HSE06 ΔSCF on r²SCAN+rVV10 geometries gives a surface N atom (bonded to 3 Si, and to Hf of the adsorbate; 0.2 Å above the adsorbate-free surface's top heavy atom) beside reacted Hf(NMe2)4 (split into C6H17HfN3 (on N and Si), H (on N) and C2H6N (on Si)) on bare (10-10) face of beta-Si3N4 (coverage 0.76 per nm²) (remark: its lab check passed, but had no case like this; other products may be lower) a N 1s binding energy (referenced to the vacuum level of the adsorbate-free surface, calibrated to one measured line) of 404.69 eV and a N 1s core-level shift with respect to the substrate line of 1.11 eV.
HSE06 ΔSCF on r²SCAN+rVV10 geometries gives an N atom (bonded to 2 H and N, and to Hf of the surface; donating an H bond to O) of intact adsorbed N2H4 on aminated monoclinic HfO2(001), with 3.8 bridging NH2 and 3.8 bridging OH per nm² (coverage 0.95 per nm²) (remark: its lab check passed, but had no case like this; the surface is metastable, as it has a lower form) a N 1s binding energy (referenced to the vacuum level of the adsorbate-free surface, calibrated to one measured line) of 405.45 eV.